Computed values

CoFeP2O8 [No. 11] was studied in r2SCAN+U, where its hole effective mass along the b axis equals 2.7 m₀ and its effective hole mass parallel to a equals 29 m₀.